Computed values

NaCrF4 (sodium chromium fluoride) (space group P21/c) / a search for hops corrected in HSE06 (with a learned potential, which alone relaxed some or all structures) (remark: here with no correction for the supercell's size) / activation energy for fluorine migration by the vacancy mechanism along the most favourable path, calculated with HSE06 0.495 eV
ErCrF6 (erbium chromium fluoride) (space group P312), ion: F, by: vacancy, directions: 1 / a search for hops corrected in HSE06 (with a learned potential, which alone relaxed some or all structures) (remark: here with no correction for the supercell's size) / activation energy for fluorine migration by the vacancy mechanism along the most favourable path, calculated with HSE06 0.744 eV